crystal	functional	remark	log10 of the maximum achievable doping in cm⁻³
GaAs doped to 10^19.3 cm⁻³ with zinc and grown at 875 °C with the anion chemical potential a fraction 1 of the way from the anion-poor to the anion-rich limit	our DFT code (r2SCAN)	in holes, at the solubility limit	20.31
beryllium-doped GaAs with a dopant concentration of 10^17.2 cm⁻³, annealed at 450 °C after growth at 575 °C, an anion share of 0.5 and a hydrogen partial pressure of 10^−1 bar	VASP (PBEsol with hybrid band edges)	in holes, at the solubility limit	19.48
AlSb-based alloy (AlAs fraction: 10%, dopant: Hg, doping level: 10^20.1/cm³, growth temp.: 900 °C, anion share: 0.75)	VASP (PBEsol)	in holes, at the solubility limit	19.83
Ga-doped Ge (10^20.35 cm⁻³) grown at 550 °C	VASP (PBEsol with hybrid band edges)	in holes, at the solubility limit	20.33
B-doped diamond (C) grown at 1700 °C with a dopant concentration of 10^19.6 cm⁻³	VASP (PBEsol with hybrid band edges)	in holes, at the solubility limit	17.76
InSe-based alloy (GaSe fraction: 20%, dopant: Cd, doping level: 10^15/cm³, growth temp.: 650 °C, anion share: 0.78)	VASP (PBEsol with hybrid band edges)	in holes, at the solubility limit	15.96
B-doped Si (10^20.63 cm⁻³) grown at 900 °C	our DFT code (r2SCAN)	in holes, at the solubility limit	19.62
zinc-doped GaSb with a dopant concentration of 10^19.38 cm⁻³, annealed at 400 °C after growth at 400 °C, an anion share of 0.6 and a hydrogen partial pressure of 10^−1 bar	our DFT code (r2SCAN)	in holes, at the solubility limit	20.58